Computed values

r2SCAN gives Ti5CoAs2 [I4/mcm] a mean Co spin magnetic moment including the spin polarization it induces of 1.77 Bohr magnetons.
r2SCAN predicts that Ba2NiIrIn4 [Amm2] has a C44 of 25.5 GPa, a C55 of 26.9 GPa and a C66 of 47.1 GPa.
r2SCAN gives CaZn2Ti2O7 [Imm2] a valence-band separation Ev1 − Ev2 of 0.51 eV.
r2SCAN predicts that Ga2 Sc5 Te1 [No. 140] has a net spin moment of 0.38 μ_B/atom.